DFT results

* ordered ScSb0.5As0.5 (No. 166): PBEsol bulk modulus B0 82 GPa
* cobalt platinum fluoride CoPtF6 (No. 148), (10-10)-plane biaxial strain: +1.6%: HSE06 (remark: without LO-TO splitting) highest-frequency Γ mode without LO–TO splitting 626 cm-1